First-principles data

formula & space group & functional & remark & excess enthalpy over a mechanical mixture of P3m1 Ge2SbGaTe5 and P3m1 Ge2SbGaSe5 [meV per atom] \\
\hline
Ge2SbGaTeSe4 & P3m1, trigonal & MACE-MPA-0 (machine-learned potential) & doubtful: it includes the strain energy of another functional's geometry & 12.24 \\
Ge2SbGaTe4Se & P3m1 & DFT (LDA) & doubtful: it includes the strain energy of another functional's geometry & 8.563 \\